Within DFT-PBEsol, L21 MnFe2Ga (Fm-3m, No. 225) (remark: not the ground state; without LO-TO splitting) is found to have a top zone-centre optical mode of 288 1/cm. tetragonal Mg2AuAg (P4/mmm, No. 123) was studied in DFT-r2SCAN (remark: doubtful), where its ab-plane unscreened plasma frequency equals 8.348 eV.